DFT-PBEsol gives EuTaO₄ (europium orthotantalate) [No. 15] a total magnetic moment per atom of 1.0 Bohr magnetons per atom. DFT-HSE06 gives CeRuAsO [No. 129] a total magnetic moment per atom of 0.2 Bohr magnetons per atom. DFT-PBEsol gives Co₃Ag₂Cu [No. 12] (cell parameters taken from Co₃Pt₂Cu) a total magnetic moment per atom of 0.8 Bohr magnetons per atom. r2SCAN-L gives WFe₂Ni [No. 123] a total magnetic moment per atom of 0.5 Bohr magnetons per atom. OFR2 gives spinel MgNi₂O₄ a total magnetic moment per atom of 0.3 Bohr magnetons per atom. TM predicts that Cr₄Al₁₁ [No. 2] (uniaxially strained by +2.4% along [100]) has a total magnetic moment per atom of 0.3 Bohr magnetons per atom. revTPSS gives MnFe [No. 67] a total magnetic moment per atom of 1.5 Bohr magnetons per atom. Experiment gives NbCo2Al (L2_1, Fm-3m) at ambient pressure a saturation moment per atom of 0.338 μB. PBEsol+SOC predicts that L21 NbCo₂Al (at 2 GPa) (remark: doubtful: the smearing may have much effect on the result) has a total magnetic moment per atom of 0.5 Bohr magnetons per atom. AM05 gives ScNbMnFe [No. 131] (ε_biax = +4.5% in the (001) plane) a total magnetic moment per atom of 0.2 Bohr magnetons per atom. DFT (LDA) predicts that UCoSb₂ [No. 129] (remark: not the ground state) has a total magnetic moment per atom of 0.4 Bohr magnetons per atom. DFT-r2SCAN gives Pu₂Rh₂In [No. 127] (uniaxially strained by +0.8% along [100]) a total magnetic moment per atom of 2.0 Bohr magnetons per atom. DFT-PBEsol predicts that KV2Br6 [P-31m] (spins alternating (0001) planes) has a total magnetic moment per atom of 0.0 Bohr magnetons per atom. DFT-r2SCAN gives Fe₅Pt₄Ni [No. 123] a total magnetic moment per atom of 1.8 Bohr magnetons per atom. DFT-PBEsol gives Mn₂S₃ (manganese(III) sulfide) [No. 167] (at 4.5 GPa) a total magnetic moment per atom of 0.0 Bohr magnetons per atom. optB88-vdW gives FeTi₂S₄ [No. 227] (at 4 GPa) a total magnetic moment per atom of 0.0 Bohr magnetons per atom. DFT-r2SCAN gives CoIn2PbO6 [R3] a total magnetic moment per atom of 0.3 Bohr magnetons per atom.